| Compound | Space group | Functional | Remark | Formation enthalpy [eV/atom] | experiment |
|---|---|---|---|---|---|
| AlIn4P3Sb2 | Imm2 | r²SCAN+rVV10 | doubtful: it includes the strain energy of another functional's geometry | -0.30 | - |
| TeAsCl | P3m1 | rVV10 | - | -0.44 | - |
| ScZrP2 | R-3m | PET-OMAD-S (machine-learned potential) | - | -1.53 | - |
| PuAl4 | Imma | GGA-PBEsol | not the ground state | -0.31 | formation enthalpy = -34.4 kcal/mol (298 K) |